## Sr₂CoPdN (space group P4/mmm), barium dopant on a strontium site, on 1 of 12 sublattice sites
PBEsol results
density of states within about 0.4 eV of the Fermi level: 0.472 states/eV per atom

## V₃PtRh₄ (space group Amm2)
PBEsol results
density of states within about 0.4 eV of the Fermi level: 1.010 states/eV per atom
energy of mixing from V3Rh5 and V3Pt5 in the Amm2 structure: -1.207 meV/atom